Compound & Space group & System & Theory & Remark & Result \\
\hline
Si & Fd-3m & Mo on Si's site at the Lomer edge dislocation, Burgers vector 1/2⟨110⟩, line along ⟨110⟩, glide plane (001), core structure: 5/7 ring, one defect per 15.4 Å of line & r²SCAN & the crystal between the cell's cores is strongly sheared & distance from Mo to its nearest atom (in the bulk, charge 0) 2.45 Å; Löwdin charge of Mo (in the bulk, charge 0) 0.42 e; Hirshfeld moment of Mo (in the bulk, charge 0) 1.62 μB; relaxation volume (in the bulk, charge 0) 5.9 Å³ \\
slab model of the orthorhombic Pca21 HfO2 (100) surface (free-standing, 6 cation layers) & - & polar axis c, 1×2 cell, bare, doped with 1 Ba for Hf and 1 O vacancy per 51 Å² cell, dopants in the middle layers & LDA on r²SCAN+rVV10 geometries & not checked against measurements & solution energy (taking up rock-salt BaO and giving off monoclinic HfO2) 1.408 eV per Ba; magnitude of the change on doping in the vacuum-level step 0.85 eV \\
c-In2O3 & - & Ir at the In position (IrIn), charge +1, spin 1/2, on the In site with 6 O at a mean 2.18 Å, about Ci symmetry, nucleus: Ir with 6 O at 2.00 to 2.06 Å, part of the defect and with the most spin & PBEsol on HSE06 geometries & transition-metal guests' couplings missed their lab check; much of the isotropic part may be the PAW potential's error; the PAW potential made test molecules' isotropic parts too large; the orbital term is left out, and may be large; the isotropic part lacks core polarization & isotropic ¹⁹³Ir hyperfine coupling a -41.8 MHz \\
amorphous SiO2 with 4.1 OH per nm² & - & band of the symmetric Si-Cl stretch of Cl bonded to Si (mixed with the skeletal bend at Si bonded to C, two Cl and O; one mode per cell) at the reacting site before the step O-H* + O-Si(nPr)Cl2* → (O)2Si(nPr)Cl* + HCl (earlier: Si(nPr)Cl3 binds at O-H and loses Cl as HCl), 1.5 nm² cell & PBEsol & not checked against measurements; one small patch, and a learned potential made the glass; less sure, as it couples to atoms that were held; rough, from few k-points & infrared intensity (per cell, summed over both in-plane directions) 65 km/mol \\
monoclinic HfO2 & - & Pb at the Hf position (PbHf) & HSE06 & a further charge may be stable & highest stable charge 0.00 e; lowest stable charge -2 e \\
zinc-blende ZnSe & F-43m & C on Se's site, charge -2, no free-carrier scattering, 1e20 defects/cm³ & PBEsol (partly with r²SCAN force constants) + T-matrix and Boltzmann transport & the same calculation in r2SCAN missed its lab check on dopants that give free carriers; the defect's scattering is probably a little low & mean phonon-defect scattering rate from the force-constant change alone (0.5 THz) 0.032 ns⁻¹; mean phonon-defect scattering rate from the force-constant change alone (1 THz) 0.61 ns⁻¹; mean phonon-defect scattering rate from the force-constant change alone (1.5 THz) 9.5 ns⁻¹; mean phonon-defect scattering rate from the force-constant change alone (2 THz) 63 ns⁻¹; mean phonon-defect scattering rate from the force-constant change alone (3 THz) 72 ns⁻¹ \\
gaseous YH(NMe2)2 & - & name: bis(dimethylamido)hydridoyttrium & ωB97M-V//ωB97X-D3(BJ) & - & N 2p share of the orbital emptied by vertical ionization 71 %; H 1s share of the orbital emptied by vertical ionization 18 %; Y 4d share of the orbital emptied by vertical ionization 5 %; root-mean-square radius of the orbital emptied by vertical ionization 1.7 Å \\
a shorted capacitor of polar (Pca21) Hf0.5Zr0.5O2 (001) between Ti-ended TiN(111) electrodes & - & 8 cation planes thick, ordered alloy, rock-salt TiN strained to fit the film, abrupt single-domain model, polarization counted from cubic fluorite, with Nb in place of the metal of the electrode's first plane at its top interface, polarized away from the top interface, planes counted from the interface that the polarization points away from & r²SCAN+rVV10 & not checked against measurements; the film became distorted at an interface & density of states at the Fermi level in cation plane 7 0.067 per eV per cation; density of states at the Fermi level in cation plane 8 0.34 per eV per cation \\
free-standing (101) slab of tetragonal (P42/nmc) ZrO2 with 6 cation layers & - & indexed on a 3.6 × 3.6 × 5.2 Å cell, bare, doped with 2 Ga for Zr and 1 O vacancy per 45 Å² cell, dopants in the outermost cation layer & r²SCAN on r²SCAN+rVV10 geometries & not checked against measurements & solution energy (taking up β-Ga2O3 and giving off monoclinic ZrO2) 0.322 eV per Ga; change on doping in the vacuum-level step (face near the dopants minus far face) 0.14 eV \\
cubic NbC (niobium carbide) & Fm-3m, #225 & F bound to the C vacancy, F next to 6 Nb and 12 C & r²SCAN & - & shortest F-Nb distance 2.47 Å; shortest F-C distance 3.17 Å; distance of F from the nearest ideal C site (a vacated one) 0.00 Å \\
pristine InP(110) & - & reaction Te(C2H5)2(g) → TeC2H5* + C2H5* (dissociative adsorption; TeC2H5 goes to the In atom and C2H5 to the P atom) at two bonded surface atoms (bare In and bare P), 1.47 nm² cell & transition-state theory on r²SCAN+rVV10 & this method missed its lab check on barriers & log10 of the rate constant of crossing the barrier in s⁻¹ (from the adsorbed state, 400 °C) -0.1; log10 of the rate constant of crossing the barrier in s⁻¹ (from the adsorbed state, 550 °C) 2.5; log10 of the rate constant of crossing the barrier in s⁻¹ (from the adsorbed state, 700 °C) 4.3 \\
reaction ScCp2Cl* → ScCp2* + Cl* on Al/Sc-terminated Al3Sc(111) precovered with 10.3 Sc per nm² & - & 2.03 nm² cell & harmonic transition-state theory on RPBE//rev-vdW-DF2 & the program warned about an electronic state; may be too fast, as any rise to the separated fragments isn't counted & log10 of the reaction probability per collision from the gas (300 °C) 0.0 \\
am-InGaZnO4 & - & O atom (bonded to 2 In, 1 Ga and 1 Zn; 2.94 Å from the defect) at an O vacancy with one H 2.3 Å away (charge -1; as H on metal; the missing O was bonded to 3 In and 1 Ga; the metals nearest to the vacant site are In at 1.9 Å, In at 1.9 Å, Ga at 2.1 Å, In at 2.6 Å and Ga at 3.6 Å) & LAK on r²SCAN geometries & such values missed their lab check; a learned potential made the glass; it may ionize in a larger cell; metals trap two of the electrons, and in HSE06 such forms are almost never as stable as charge +1 & quadrupole coupling C_Q of ¹⁷O 3.48 MHz \\
gas-phase ligand exchange Hf(N(CH3)2)3Cp + Zn(C2H5)2 → Hf(N(CH3)2)2(C2H5)Cp + Zn(N(CH3)2)(C2H5) & - & - & ωB97M-V//ωB97X-D3(BJ) & not checked against measurements & reaction enthalpy at 298 K 65.1 kJ/mol; Gibbs energy of reaction at 100 °C and 1 bar 62.7 kJ/mol; Gibbs energy of reaction at 200 °C and 1 bar 61.9 kJ/mol; Gibbs energy of reaction at 300 °C and 1 bar 61.1 kJ/mol; Gibbs energy of reaction at 400 °C and 1 bar 60.3 kJ/mol \\
β-Ga2O3 & - & N interstitial (N(i)), neutral, 1 unpaired electron, 1e20 defects/cm³, axes b < c < a & r²SCAN + T-matrix and Boltzmann transport & this method missed its lab check; leaves out scattering by the defect's spin or reorientation & lattice thermal conductivity at 300 K (along a) 13.0 W/(m K); lattice thermal conductivity at 300 K (along b) 20.0 W/(m K); lattice thermal conductivity at 300 K (perpendicular to a and b) 16.7 W/(m K) \\
lone strontium atom on a free-standing one-layer GaSe membrane with one missing Se atom in the top face & - & - & HSE06+rVV10 on r²SCAN+rVV10 geometries & the same calculation in r2SCAN+rVV10 missed its lab check & binding energy (at its deepest site, against the free atom, positive if bound) 2.95 eV; energy relative to the free atom (at the transition state for passing through) -1.42 eV; energy relative to an adatom on the pristine sheet (at its deepest site) -1.40 eV; energy relative to an adatom on the pristine sheet (at the transition state for passing through) 0.13 eV \\
intermediate formed during Ge–Si scission of GeH2(SiH3)-SiH3 (SiGe model cluster) by OH⁻ in water & - & 6 further explicit waters, etchant at 1 mol/L, direct path with no adduct; at this point: with the bond broken and a new group on the center & ωB97M-V/SMD//B3LYP-D4 & - & intrinsic atomic orbital charge on the central Ge 0.64 e; intrinsic atomic orbital charge on the leaving Si -0.28 e; Ge-O Wiberg bond order (new bond) 0.71 \\
alpha-Al2O3 & R-3c & interstitial Ru, charge -1, spin 1/2, about C1 symmetry, nucleus: Al with 6 O at 1.86 to 2.05 Å, 2.88 Å from the atom with the most spin & r²SCAN on HSE06 geometries & this charge is never the stable one; the isotropic part lacks core polarization & isotropic ²⁷Al hyperfine coupling a -10.6 MHz; axial ²⁷Al hyperfine coupling b (A∥ = a + 2b) 1.20 MHz \\
α-BeO & - & B–vacancy defect pair (BBe–VBe), charge -1, Cs symmetry, atom: the defect's B, with 4 O as neighbours & r²SCAN & - & on-site force constant (stiffest axis, with all other atoms held) 36.9 eV/Å²; on-site force constant (middle axis, with all other atoms held) 24.2 eV/Å²; on-site force constant (softest axis, with all other atoms held) 23.7 eV/Å² \\
rutile GeO2 & - & Os at the Ge position (OsGe), net spin 0 μB at charge +2 and 1 μB at charge +1 & r²SCAN & - & mass-weighted displacement ΔQ between the charge states (+2/+1) 0.81 amu^½ Å; largest displacement of an atom between the charge states (+2/+1) 0.04 Å \\
a-In-Zn-O (cation ratio In:Zn = 1:1) & - & O atom (bonded to 3 In and 1 Zn; 2.97 Å from the defect) at interstitial H (charge +1; as a hydroxyl; nearest metals In at 2.6 Å, In at 2.7 Å, In at 2.7 Å, In at 2.8 Å and In at 2.9 Å) & HSE06 on r²SCAN geometries & such values missed their lab check; a learned potential made the glass & quadrupole coupling C_Q of ¹⁷O 2.03 MHz \\
ZnO (space group P63mc) with 1.39% Mo occupancy of the Zn sites (5.9×10²⁰ Mo atoms per cm³) & - & periodic array of neutral dopants, at the undoped r2SCAN lattice, site symmetry 3m, no spin-orbit coupling & r²SCAN & the same calculation in HSE06 missed its lab check; the Fermi level is uncertain & Fermi level above the valence band edge 2.414 eV; rise of the absorption edge 1.317 eV \\
Pt_5 on β-Si3N4(10-10) (4.5 NH2 nm⁻² and 4.5 NH nm⁻²) & - & lowest form found, unreacted with the surface & r²SCAN+rVV10 & this method missed its lab check; an atom lies within the surface; may include a change of the surface itself; a lower flat form between the capping groups may have been missed; the flat form isn't level & binding energy per atom against isolated adatoms (positive if bound) 1.48 eV \\
reaction MoCp(CO)2(NO)* + O* → Mo(CO)2(NO)* + cyclo[CH(O)CHCHCHCH]* on Mo(110) precovered with 11.4 O per nm² & - & 1.75 nm² cell & rev-vdW-DF2 & this method missed its lab check on clean surfaces' barriers; the layer has a lower arrangement that the search missed; the layer rearranges into a higher form than its reference, and a lower one may exist; the path's real top is probably higher; the clean surface's value is doubtful; only an estimate, as no saddle converged; the clean surface's cell may differ in width & energy of the transition state less that on the clean surface, both relative to the gas 3.22 eV \\
rhombohedral BaTiO3 & - & Zn at the Ti position (ZnTi) & HSE06 & a charge may not be stable & highest stable charge 2 e \\
reaction Ru(CH2CHCHCH2)(PhEt)(g) + 8 N2O(g) → Ru(s) + PhEt(g) + 4 CO2(g) + 3 H2(g) + 8 N2(g) & - & PhEt: ethylbenzene & CCSD(T) with measured sublimation enthalpies & - & reaction enthalpy at 298 K -25.09 eV \\
a-Ga-Zn-O (cation ratio Ga:Zn = 5:1) & - & O atom (bonded to 2 Ga and 2 Zn; 2.95 Å from the defect) at an O vacancy (charge 0; the missing O was bonded to 3 Ga; nearest metals Ga at 1.4 Å, Ga at 1.6 Å, Ga at 2.0 Å, Ga at 2.8 Å and Zn at 3.1 Å) & r²SCAN & not checked against measurements; a learned potential made the glass; with the core hole its sign may differ & initial-state O 1s binding-energy shift (relative to its element's mean in the defect-free film) -0.12 eV; initial-state O 1s binding-energy shift (relative to the same atom without the defect) -0.23 eV \\
[Zr(C6H6NO6)(OH)(H2O)3]⁰(aq) & - & dodecahedral, singlet, ligand bound by 1 amine N and 3 carboxyl O; ligand, in any protonation state: nitrilotriacetate & ωB97M-V/SMD//B3LYP-D4 with no outer waters & - & lowest Wiberg bond order from Zr to the ligand's carboxyl O 0.47; highest Wiberg bond order from Zr to the ligand's carboxyl O 0.51; Wiberg bond order from Zr to the ligand's amine N 0.33; Wiberg bond order from Zr to hydroxide 0.85; lowest Wiberg bond order from Zr to water 0.28; highest Wiberg bond order from Zr to water 0.34 \\
GaAs & F-43m & Bi on As's site at the As core of the perfect 60° dislocation, Burgers vector 1/2⟨110⟩, line along ⟨110⟩, glide plane (111), core structure: glide set, with a 5/7 ring and a single period, one defect per 16.0 Å of line & dielectric-dependent r²SCAN hybrid on r²SCAN geometries & the same calculation in r2SCAN missed its lab check in Si & binding energy to the dislocation (positive if they attract, charge 0) 0.56 eV \\
reaction H2* → 2 H* on Al/Co-terminated CoAl(110) precovered with 14.3 Al per nm² & - & 0.91 nm² cell & harmonic transition-state theory on optB88-vdW//rev-vdW-DF2 & the same calculation in rev-vdW-DF2 missed its lab check on clean surfaces' barriers; an adsorbed state may be short-lived & log10 of the forward rate constant in s⁻¹ (200 °C) 3.4; log10 of the forward rate constant in s⁻¹ (300 °C) 4.5; log10 of the forward rate constant in s⁻¹ (400 °C) 5.3 \\
unsupported (001) slab of rutile TiO2 (space group P42/mnm) containing 10 cation layers & - & 2×2 cell, with 4 HF taken up on each face per 84 Å² cell & one-shot HSE06 on r²SCAN+rVV10 orbitals and geometries & not checked against measurements; sensitive to the arrangement of H & change in ionisation energy from the bare film (from the bulk band edge, mean of both faces) 1.56 eV \\
reaction Ti(CH3)Cl3* + AlI2* → Ti(CH3)Cl2* + AlClI2* on the Al-terminated Al3Ti(110) surface & - & - & r²SCAN+rVV10//rev-vdW-DF2 & this method puts whole depositions too far uphill; may include the slab's own magnetism & reaction energy (each species adsorbed separately) 0.18 eV \\